{"compound": "Al4Sb3As", "space_group": "P-43m", "system": "interstitial Si, an ordered alloy", "method": "DD-RSH-CAM", "distance from the Si atom to its nearest neighbour, Al (charge -2) [Å]": 2.37}